r²SCAN with HSE06 band edges gives a P atom occupying a Se lattice site in MgSe4Zn3 (space group P-43m) (atomically ordered alloy, each species in equilibrium with its pure elemental phase) (remark: not checked against measurements) a formation energy with Fermi level in mid gap of 1.90 eV and a most stable charge with Fermi level in mid gap of -1 e.
r²SCAN with HSE06 band edges gives a Pd atom occupying a B lattice site in zinc-blende boron phosphide (each chemical potential set to the energy per atom of the pure element) (remark: not checked against measurements) a formation energy with Fermi level in mid gap of 3.90 eV and a most stable charge with Fermi level in mid gap of 0.00 e.
HSE predicts that a Pt atom occupying a Li lattice site in LiNbO3-type lithium tantalate (each chemical potential set to the energy per atom of the pure element) (remark: a hybrid suits this metal reservoir poorly; not checked against measurements) has a formation energy with Fermi level in mid gap of 4.47 eV, a most stable charge with Fermi level in mid gap of 3 e, a formation energy with Fermi level at valence band top (charge +5) of -4.67 eV, a formation energy with Fermi level at valence band top (charge +4) of -4.29 eV, a formation energy with Fermi level at valence band top (charge +3) of -3.67 eV and a formation energy with Fermi level at valence band top (charge +1) of 2.81 eV.
rev-vdW-DF2 with HSE06 band edges gives vanadium (V, which isn't a vacancy) on Sb's site in stibnite Sb2S3 (space group Pnma) (on the 4c site with 5 S neighbours at a mean 2.70 Å, with the pure elements as reservoirs) (remark: not checked against measurements) a formation energy with Fermi level in mid gap of -0.79 eV and a most stable charge with Fermi level in mid gap of 1 e.
r²SCAN with HSE06 band edges gives Sr on Ca's site in CaF2 (space group Fm-3m) (with the pure elements as reservoirs) (remark: not checked against measurements) a formation energy with Fermi level in mid gap of 0.21 eV and a most stable charge with Fermi level in mid gap of 0.00 e.
rev-vdW-DF2 with HSE06 band edges gives Ca on Ba's site in rhombohedral BaTiO3 (space group R3m) (with the pure elements as reservoirs) (remark: not checked against measurements) a formation energy with Fermi level in mid gap of 0.41 eV and a most stable charge with Fermi level in mid gap of 0.00 e.
HSE gives a S atom occupying an As lattice site in Al4AsSb3 (space group P-43m) (atomically ordered alloy, each species in equilibrium with its pure elemental phase) (remark: not checked against measurements) a formation energy with Fermi level in mid gap of -0.05 eV, a most stable charge with Fermi level in mid gap of 1 e and a formation energy with Fermi level at valence band top (charge +1) of -0.76 eV.
HSE predicts that In on Al's site in rhombohedral LaAlO3 (space group R-3c) (with the pure elements as reservoirs) (remark: not checked against measurements) has a formation energy with Fermi level in mid gap of 5.58 eV, a most stable charge with Fermi level in mid gap of 0.00 e, a formation energy with Fermi level at valence band top (charge +1) of 5.37 eV and a formation energy with Fermi level at valence band top (charge 0) of 5.58 eV.
r²SCAN with HSE06 band edges predicts that interstitial Zn in BN (space group F-43m) (in the growth that favours it most, with chemical potentials relative to the elements of 0 eV for Zn) (remark: a lower state may be missing; the guest may have taken a host atom's site; not converged with the cell's size; not checked against measurements) has a formation energy with Fermi level in mid gap of 14.23 eV.
rev-vdW-DF2 with HSE06 band edges predicts that B on Zn's site in MgZnO2 (space group Pmc21) (an ordered alloy, with the pure elements as reservoirs) (remark: not checked against measurements) has a formation energy with Fermi level in mid gap of -2.02 eV and a most stable charge with Fermi level in mid gap of 1 e.
r²SCAN with HSE06 band edges predicts that a B atom occupying a P lattice site in Al3InP4 (space group P-43m) (atomically ordered alloy, each species in equilibrium with its pure elemental phase) (remark: not checked against measurements) has a formation energy with Fermi level in mid gap of 3.71 eV and a most stable charge with Fermi level in mid gap of -1 e.
r²SCAN with HSE06 band edges predicts that Cu on Nb's site in B-Nb2O5 (space group C2/c) (with the pure elements as reservoirs) (remark: not checked against measurements) has a formation energy with Fermi level in mid gap of 10.09 eV and a most stable charge with Fermi level in mid gap of -2 e.
rev-vdW-DF2 with HSE06 band edges gives an Au atom occupying a Be lattice site in α-beryllium oxide (each chemical potential set to the energy per atom of the pure element) (remark: not converged with the cell's size; not checked against measurements) a formation energy with Fermi level in mid gap of 9.80 eV and a most stable charge with Fermi level in mid gap of -1 e.
HSE gives a Ti atom occupying a Ge lattice site in Ge4S3Se (space group P-1) (ordered alloy phase, 2i site with 3 S in the first coordination shell, ⟨d⟩ = 2.44 Å, atoms exchanged with pure-element reservoirs) (remark: a hybrid suits this metal reservoir poorly; not checked against measurements) a formation energy with Fermi level in mid gap of -1.78 eV, a most stable charge with Fermi level in mid gap of 0.00 e, a formation energy with Fermi level at valence band top (charge +1) of -2.43 eV, a formation energy with Fermi level at valence band top (charge 0) of -1.78 eV and a formation energy with Fermi level at valence band top (charge -2) of 1.18 eV.
r²SCAN with HSE06 band edges predicts that Mn on Ge's site in rutile GeO2 (space group P42/mnm) (with the pure elements as reservoirs) (remark: not checked against measurements) has a formation energy with Fermi level in mid gap of -0.70 eV and a most stable charge with Fermi level in mid gap of 0.00 e.
r²SCAN with HSE06 band edges gives a B atom occupying an O lattice site in B-tantalum pentoxide (Wyckoff position 8f, coordinated by 2 Ta at 1.92 Å on average, all Δμ = 0) (remark: an unsure finite-size correction; not checked against measurements) a formation energy with Fermi level in mid gap of 0.51 eV and a most stable charge with Fermi level in mid gap of 5 e.
rev-vdW-DF2 with HSE06 band edges predicts that an As atom occupying an Al lattice site in AlInP2 (space group P-4m2) (each chemical potential set to the energy per atom of the pure element) (remark: not checked against measurements) has a formation energy with Fermi level in mid gap of 2.76 eV and a most stable charge with Fermi level in mid gap of 0.00 e.
rev-vdW-DF2 with HSE06 band edges predicts that an As atom occupying a Pb lattice site in galena (lead sulfide) (space group Fm-3m) (each chemical potential set to the energy per atom of the pure element) (remark: not checked against measurements) has a formation energy with Fermi level in mid gap of 1.50 eV and a most stable charge with Fermi level in mid gap of 1 e.
HSE gives an Ar interstitial defect in Aurivillius-phase strontium bismuth tantalate (space group Cmc2_1) (each chemical potential set to the energy per atom of the pure element) (remark: a lower state may be missing; not checked against measurements) a formation energy with Fermi level in mid gap of 4.16 eV, a most stable charge with Fermi level in mid gap of 0.00 e and a formation energy with Fermi level at valence band top (charge 0) of 4.16 eV.
rev-vdW-DF2 with HSE06 band edges gives a Pt atom occupying a Pb lattice site in rock-salt lead selenide (space group Fm-3m) (each chemical potential set to the energy per atom of the pure element) (remark: not checked against measurements) a formation energy with Fermi level in mid gap of 2.15 eV and a most stable charge with Fermi level in mid gap of 0.00 e.
r²SCAN with HSE06 band edges gives a Bi atom occupying an As lattice site in Al8As7Sb (space group F-43m) (ordered alloy, 4b site with 4 Al nearest neighbors at an average distance of 2.48 Å, chemical potentials set to those of the pure elements) (remark: not checked against measurements) a formation energy with Fermi level in mid gap of 1.53 eV and a most stable charge with Fermi level in mid gap of 0.00 e.
r²SCAN+rVV10 with HSE06 band edges gives a Ti atom occupying a Bi lattice site in rhombohedral bismuth selenide (space group R-3m) (each chemical potential set to the energy per atom of the pure element) (remark: not checked against measurements) a formation energy with Fermi level in mid gap of -2.13 eV and a most stable charge with Fermi level in mid gap of 1 e.
r²SCAN with HSE06 band edges gives interstitial Si in GaAl3P4 (space group P-43m) (an ordered alloy, with the pure elements as reservoirs) (remark: a lower state may be missing; not checked against measurements) a formation energy with Fermi level in mid gap of 4.09 eV and a most stable charge with Fermi level in mid gap of 2 e.
rev-vdW-DF2 with HSE06 band edges predicts that a Cd atom occupying a Ga lattice site in AlGaSb2 (space group P-4m2) (atomically ordered alloy, each species in equilibrium with its pure elemental phase) (remark: not checked against measurements) has a formation energy with Fermi level in mid gap of 0.57 eV and a most stable charge with Fermi level in mid gap of -1 e.